Computed values

Calculations on ordered K₀.₅Na₀.₂₅Li₀.₂₅O (space group C2) with r2SCAN yield an enthalpy of formation of -1.23 eV/atom.